{"formula": "a-InGaZnO4", "case": "Zn atom (bonded to 4 O; 3.09 Å from the defect) at interstitial H (charge +1; as a hydroxyl; nearest metals Ga at 2.4 Å, Zn at 2.6 Å, Ga at 2.6 Å, Ga at 3.1 Å and Zn at 3.1 Å)", "xc": "HSE06 on r2SCAN geometries", "remark": "such values missed their lab check; a learned potential made the glass", "⁶⁷Zn C_Q [MHz]": -18.6}